{"formula": "wurtzite AlN", "sg": "P63mc", "case": "Ge on Al's site next to Li on Al's site, charge +1, spin 1, about C1 symmetry, nucleus: N with 3 Al at 1.89 to 1.90 Å and 1 Li at 2.30 Å, 3.45 Å from the atom with the most spin", "xc": "r²SCAN on HSE06 geometries", "remark": "the ground state is unsure", "quadrupolar coupling constant CQ for nitrogen-14 [MHz]": 4.89, "net spin within the atom's Voronoi cell [electrons]": 0.671}